DFT results

Compound  Method  Remark  Mean m_e* [m_e]  ion-clamped dielectric constant
amorphous gallium tin zinc oxide with Ga:Sn:Zn = 1:2:4  DFT-r2SCAN  a learned potential made the glass; not checked against measurements  0.243  4.08